Calculated properties

optB86b-vdW predicts that AlZrB<sub>4</sub> (Pmmm) (1 + 1 superlattice) has a density of states within about 0.4 eV of the Fermi energy of 0.162 states/eV per atom.
DFT-PBEsol gives Zn<sub>4</sub>Au<sub>2</sub>Pt<sub>3</sub>Rh<sub>3</sub> (I4/mmm) a density of states within about 0.4 eV of the Fermi energy of 0.722 states/eV per atom.
r2SCAN+rVV10 predicts that Fe<sub>3</sub>VTa<sub>2</sub> (R-3m) (remark: doubtful) has a density of states within about 0.4 eV of the Fermi energy of 0.826 states/eV per atom, a spin polarisation near the Fermi level of 14.84 % and a largest on-site spin moment of 2.256 Bohr magnetons.
DFT-PBEsol predicts that Cu<sub>4</sub>Cd<sub>4</sub>S<sub>7</sub>Se (P3m1) has a density of states within about 0.4 eV of the Fermi energy of 0.609 states/eV per atom.
PBEsol+SOC gives CrTiN<sub>2</sub> (P4/mmm) a density of states within about 0.4 eV of the Fermi energy of 0.451 states/eV per atom, a largest on-site spin moment of 2.415 Bohr magnetons and a maximum absolute local orbital moment of 0.036 Bohr magnetons.
DFT-PBEsol gives In<sub>2</sub>CdNi<sub>9</sub> (P-3m1) a density of states within about 0.4 eV of the Fermi energy of 1.190 states/eV per atom, a spin polarisation near the Fermi level of -35.06 %, a G<sub>H</sub> of 70.74 GPa, a Young's modulus (Voigt–Reuss–Hill average) of 187.3 GPa, a stiffness matrix element C11 of 296.0 GPa and a stiffness matrix element C12 of 128.8 GPa.
hybrid DFT (HSE06) gives TiWC<sub>2</sub> (P-6) a density of states within about 0.4 eV of the Fermi energy of 0.360 states/eV per atom.
r2SCAN+D3(BJ) predicts that Ga<sub>7</sub>MgSr<sub>2</sub> (C222) has a density of states within about 0.4 eV of the Fermi energy of 0.258 states/eV per atom.
hybrid DFT (HSE06) gives Mg3Pd6Ag2Au (C2/m) (+1.6% biaxial strain in the (001) plane, other dimensions held) a density of states within about 0.4 eV of the Fermi energy of 0.215 states/eV per atom, a strain energy per atom of 6.892 meV per atom and a direction-averaged in-plane stress σ<sub>ip</sub> (positive for tension) of 4.119 GPa.
DFT-PBEsol predicts that Zn<sub>3</sub>Au<sub>2</sub>Rh (P4/mmm) has a density of states within about 0.4 eV of the Fermi energy of 0.270 states/eV per atom.
r2SCAN+rVV10 gives Sn<sub>3</sub>Co<sub>6</sub>Ti<sub>2</sub>Zr (Immm) a density of states within about 0.4 eV of the Fermi energy of 0.256 states/eV per atom, a spin polarisation near the Fermi level of 63.11 % and a largest on-site spin moment of 1.258 Bohr magnetons.
hybrid DFT (HSE06) gives MnLaSi<sub>3</sub> (Fmm2) a density of states within about 0.4 eV of the Fermi energy of 0.415 states/eV per atom.
SCAN+rVV10 predicts that AlBaAs<sub>2</sub>O<sub>8</sub> (P-3m1) (on the lattice of BaAlP2O8) has a density of states within about 0.4 eV of the Fermi energy of 0.520 states/eV per atom.
DFT (LDA) predicts that SnGe<sub>8</sub>Pb<sub>3</sub> (Pmm2) (at 1 GPa) has a density of states within about 0.4 eV of the Fermi energy of 0.170 states/eV per atom.
vdW-DF-cx predicts that AgSrF<sub>4</sub> (I4/mcm) has a density of states within about 0.4 eV of the Fermi energy of 0.451 states/eV per atom.
DFT-PBEsol predicts that GaBiSc<sub>2</sub>O (P4/mmm) has a density of states within about 0.4 eV of the Fermi energy of 0.667 states/eV per atom and a maximum phonon frequency at Γ (simulation cell) of 465.6 cm-1.
DFT-PBEsol gives SnNb<sub>4</sub>Zr<sub>4</sub>Ge<sub>3</sub> (Amm2) a density of states within about 0.4 eV of the Fermi energy of 0.552 states/eV per atom and a maximum phonon frequency at Γ (simulation cell) of 281.8 cm-1.
DFT (LDA) predicts that GaIn<sub>5</sub>N<sub>6</sub> (P2/m) has a density of states within about 0.4 eV of the Fermi energy of 0.180 states/eV per atom.
SCAN+rVV10 gives CdIrSr<sub>2</sub> (Cm) a density of states within about 0.4 eV of the Fermi energy of 0.585 states/eV per atom.
DFT-PBEsol gives Sr4BiMoH4 (Cmmm) a density of states within about 0.4 eV of the Fermi energy of 0.344 states/eV per atom, a spin polarisation near the Fermi level of -18.34 %, a G<sub>H</sub> of 17.31 GPa, a Young's modulus (Voigt–Reuss–Hill average) of 44.31 GPa, a maximum phonon frequency at Γ (simulation cell) of 981.0 cm-1 and a Voigt-Reuss-Hill Poisson ratio ν<sub>VRH</sub> of 0.280.
HISS predicts that Sn<sub>3</sub>Ge<sub>8</sub>C (P3m1) has a density of states within about 0.4 eV of the Fermi energy of 0.101 states/eV per atom.
LDA (VWN) gives titanium(II) telluride (TiTe) (Pnma) a density of states within about 0.4 eV of the Fermi energy of 0.751 states/eV per atom.
Experiment gives Fe3Al (bcc, CsCl superlattice) an ordered moment of 2.14 μB (for Fe, Fe II site). DFT (r2SCAN) predicts that L12 triiron aluminide (Pm-3m) has a density of states within about 0.4 eV of the Fermi energy of 0.449 states/eV per atom, a spin polarisation near the Fermi level of -46.02 %, a maximum phonon frequency at Γ (simulation cell) of 370.7 cm-1 and a largest on-site spin moment of 2.570 Bohr magnetons.
DFT-PBEsol gives BiY<sub>6</sub>O<sub>12</sub> (R-3) a density of states within about 0.4 eV of the Fermi energy of 0.577 states/eV per atom.